DFT results

| Compound | Space group | System | Functional | Remark | Result |
|---|---|---|---|---|---|
| Ti<sub>5</sub>Si | R32, rhombohedral | (10-10) surface, 5.7 Å slab | DFT-PBEsol | - | WF 3.43 eV |
| Ca2Au3Zn4Al | P-4m2 | neutral Al-on-Au antisite (8-fold site), 30-atom cell, from the pure elements | optB88-vdW | doubtful: it includes the strain energy of another functional's geometry | formation enthalpy 0.48 eV |
| Sn<sub>5</sub>STe<sub>4</sub> | R-3m, rhombohedral | - | DFT-PBEsol | - | single-crystal elastic constant C44 50.00 GPa; Poisson's ratio ν<sub>H</sub> in the Hill approximation 0.251; longitudinal wave speed c<sub>L</sub> in a polycrystal 3.712 km s⁻¹; aggregate shear-wave velocity V<sub>S</sub> 2.140 km s⁻¹; Debye temperature from elastic constants 229.2 K |
| GaAlAsSb | Pmm2, orthorhombic | (100) surface, 10.5 Å slab | r2SCAN+D3(BJ)-ATM | - | valence band maximum below the vacuum level 4.88 eV |
| VSnS<sub>4</sub> | P2<sub>1</sub>/c, monoclinic | (001) surface, 6.2 Å slab | DFT-PBEsol | - | conduction band minimum below the vacuum level 4.68 eV |
| TiRhPtZn | I-4m2, tetragonal | (100) surface, 4.0 Å slab | DFT-HSE06 | doubtful | WF 4.64 eV |
| LiLuSTe | P3m1, trigonal | (11-20) surface, 6.1 Å slab | DFT-HSE06 | - | conduction band minimum below the vacuum level 2.84 eV |
| HfZr5NbN7 | R3m | neutral Hf-on-Zr antisite (site 4 of 5), 42-atom cell | DFT-r2SCAN | - | average outward displacement of the defect's nearest neighbors -0.037 Å; largest displacement of a host atom 0.038 Å |
| Al<sub>5</sub>P<sub>3</sub>AsSb | R3m, rhombohedral | - | MACE-MPA-0 (machine-learned potential) | - | Hill shear modulus 36.00 GPa; aggregate Young's modulus Y (VRH) 94.25 GPa; single-crystal elastic constant C11 136.9 GPa; single-crystal elastic constant C12 57.09 GPa; single-crystal elastic constant C13 51.36 GPa; single-crystal elastic constant C33 147.0 GPa |
| C11b Cr<sub>2</sub>Al | I4/mmm, tetragonal | Nb substitutional on Al (Nb<sub>Al</sub>), 1 out of 9 | DFT-HSE06 | - | DOS near E<sub>F</sub> (about ±0.4 eV) 0.435 states/eV per atom |
| CrFeNi6 | P4/mmm | neutral Fe-on-Cr antisite, 32-atom cell, from the pure elements | r2SCAN+rVV10 | - | formation enthalpy -0.77 eV |
| NbFeNi<sub>2</sub> | I4/mmm, tetragonal | (100) surface, 7.2 Å slab | DFT-PBEsol | - | surface energy 2.73 J m⁻² |